Simulation summary

DFT-r2SCAN gives RbPdTeO₆ [P312] a density of electronic states at ε_F of 0.30 per eV per atom.
DFT-r2SCAN gives Pt₂CuGe [Fmmm] a density of electronic states at ε_F of 0.26 per eV per atom.